Calculated properties

When a Zn atom (bonded to 4 O; 3.43 Å from the defect) at an O vacancy holding one H (charge +1; as H on metal; the missing O was bonded to 1 In and 3 Zn; nearest metals Zn at 1.8 Å, Zn at 2.0 Å, In at 2.2 Å, Zn at 2.6 Å and Ga at 3.3 Å) in amorphous InGaZnO4 is calculated with r²SCAN (remark: such values missed their lab check; a learned potential made the glass), the C_Q(⁶⁷Zn) is 19.4 MHz and the asymmetry parameter η of the electric field gradient tensor is 0.20.